Calculated properties

- tetragonal HfZr2TiN4 (P4mm), point defect Mo_Zr (site 1 of 2), 1 of 8 replaced: r2SCAN+D3(BJ)+SOC (remark: doubtful: it includes the strain energy of another functional's geometry) substitution energy E_sub 3.16 eV
- monoclinic Hg4Zn3Se2Te5 (Cm), point defect In_Hg (site 3 of 4), 1 of 12 replaced: SG4 (remark: doubtful: it includes the strain energy of another functional's geometry) substitution energy E_sub 0.02 eV
- orthorhombic cesium lead tribromide (Cmcm), point defect Cl_Br (4-fold site), 1 of 18 replaced: PBEsol substitution energy E_sub -0.23 eV
- ZrNi2Si2 (I4/mmm), Hf substituting for Zr, 1 in 5: r2SCAN substitution energy E_sub 0.36 eV
- β-LiPb, point defect Ag_Pb, 1 of 16 replaced: HSE06 (remark: doubtful) substitution energy E_sub 0.24 eV
- ScInAlN3 (P2/m), Pb substituting for Al, 1 in 4: PET-OMat-S+D3(BJ) (machine-learned potential) substitution energy E_sub 4.71 eV
- tetragonal ordered Hf1.5Zr0.5Rh (P4mm), point defect Ti_Hf (next to 5 Hf, 4 Rh and 4 Zr), 1 of 12 replaced: MACE-MPA-0 (machine-learned potential) substitution energy E_sub 0.25 eV
- cubic RhZnSb (F-43m), point defect Si_Sb, 1 of 8 replaced: rev-vdW-DF2 (remark: doubtful: it includes the strain energy of another functional's geometry) substitution energy E_sub 0.09 eV
- Ti2InN MAX phase, point defect Se_N, 1 of 8 replaced: r2SCAN substitution energy E_sub 3.94 eV
- Sc3Pt7Si4 (P-1), Hf substituting for Sc (16-fold site), 1 in 6: MACE-MPA-0 (machine-learned potential) substitution energy E_sub 0.61 eV
- tetragonal SrAuIn2Ge (I4mm), point defect Hf_Sr, 1 of 5 replaced: PBEsol substitution energy E_sub 3.47 eV
- cubic LiTaCoGa (F-43m), point defect Mo_Ta, 1 of 8 replaced: MACE-MPA-0 (machine-learned potential) substitution energy E_sub 0.67 eV
- Sc4PdGa3 (Pmm2), Ta substituting for Sc (next to 7 Ga), 1 in 16: r2SCAN+SOC (remark: doubtful: it includes the strain energy of another functional's geometry) substitution energy E_sub 1.39 eV
- 1T-palladium ditelluride, point defect Cl_Te, 1 of 36 replaced: optB88-vdW (remark: doubtful: it includes the strain energy of another functional's geometry) substitution energy E_sub -0.60 eV
- trirutile-type MgBi2O6, Ir replacing Bi, 1 out of 8: r2SCAN+rVV10 substitution energy E_sub 0.52 eV
- BaLaTi2O6 (P4/mmm), Sr substituting for Ba, 1 in 4: r2SCAN+SOC (remark: doubtful: it includes the strain energy of another functional's geometry) substitution energy E_sub -0.08 eV
- tetragonal Ba2CuTeO6 (I4/mmm), point defect Nb_Te, 1 of 4 replaced: HSE06 substitution energy E_sub -3.80 eV
- orthorhombic caesium tetrafluoroborate (Pnma), point defect Rb_Cs, 1 of 4 replaced: SevenNet-0 (machine-learned potential) substitution energy E_sub 0.09 eV
- cubic NbCo2 (Fd-3m), point defect Na_Nb, 1 of 8 replaced: r2SCAN (remark: doubtful: the cells may be in different spin or electronic states, so their differences needn't come from the stated change) substitution energy E_sub 0.19 eV
- tetragonal V2Pt9Au (P4/mmm), point defect Co_Pt (site 4 of 4), 1 of 18 replaced: r2SCAN (remark: doubtful) substitution energy E_sub 0.16 eV
- tetragonal Sr2Ti2AsSbOF2 (I4mm), point defect N_O, 1 of 4 replaced: HSE06 (remark: doubtful: the cell isn't fully relaxed) substitution energy E_sub 2.27 eV
- tetragonal Co2ZrSi2 (I4/mmm), point defect Al_Co, 1 of 10 replaced: PBEsol substitution energy E_sub 1.23 eV
- trigonal RbGaSbH (P3m1), point defect Te_Sb, 1 of 9 replaced: r2SCAN+D3(BJ) (remark: doubtful: it includes the strain energy of another functional's geometry) substitution energy E_sub 0.11 eV
- tetragonal ordered In0.2Ga0.8Sb (I-4), point defect Pb_Ga, 1 of 12 replaced: HSE06 substitution energy E_sub 1.47 eV
- MgGeAs2 (I-42d), In substituting for Ge, 1 in 8: r2SCAN substitution energy E_sub 0.35 eV
- tetragonal MgLa2N2 (I4/mmm), point defect Mn_Mg, 1 of 5 replaced: HSE06 substitution energy E_sub -0.21 eV
- monoclinic PbCdI4 (C2/m), point defect Bi_Cd, 1 of 6 replaced: rVV10 (remark: doubtful) substitution energy E_sub 1.40 eV
- LaPt3Al2 (P6/mmm), Sn substituting for Al, 1 in 12: r2SCAN substitution energy E_sub 1.48 eV
- rhombohedral Sb2Se2Te (R-3m), point defect Ru_Sb, 1 of 14 replaced: r2SCAN (remark: doubtful: it includes the strain energy of another functional's geometry) substitution energy E_sub 0.44 eV
- monoclinic AsOF (P21/c), point defect Mg_As, 1 of 8 replaced: r2SCAN (remark: doubtful: it includes the strain energy of another functional's geometry) substitution energy E_sub -1.72 eV
- monoclinic Sc4GeAsTe2 (P2/m), point defect Al_As, 1 of 4 replaced: LDA (remark: doubtful: it includes the strain energy of another functional's geometry) substitution energy E_sub 3.33 eV
- monoclinic Sc3SiS2 (C2/m), point defect In_Sc (site 1 of 2), 1 of 15 replaced: HSE06 substitution energy E_sub 3.59 eV